Q: What does DFT-r2SCAN give for a vacancy–H defect pair (Va(Zn)–H(i)) in InGaZnO4 (IGZO) (P2/m) (Ga and Zn ordered in rows, charge -1, Cs symmetry)?
A: The bond length H-O (at the defect) is 0.980 Å, the distance H···O (to the nearest acceptor that the defect's H faces) is 2.311 Å and the net spin moment is 0 μB.

Q: What does PBEsol at r2SCAN's lattice give for H in an interstitial position (H(i)) in monoclinic hafnium oxide (P21/c) (charge +1, C1 symmetry)?
A: The bond length H-O (at the defect) is 0.999 Å and the distance H···O (to the nearest acceptor that the defect's H faces) is 1.857 Å.

Task: estimate the RPBE at r2SCAN's lattice result for interstitial H in monoclinic ZrO2 (P21/c) (charge +1, C1 symmetry).
Answer: bond length H-O (at the defect) 0.983 Å and distance H···O (to the nearest acceptor that the defect's H faces) 1.964 Å

Q: What does HSE06 at r2SCAN's lattice give for a vacancy of Zr next to interstitial H in HfZrO4 (Pc) (polar orthorhombic phase, Hf and Zr in alternate (001) planes, charge -3, C1 symmetry)?
A: The bond length H-O (at the defect) is 0.963 Å and the distance H···O (to the nearest acceptor that the defect's H faces) is 2.319 Å.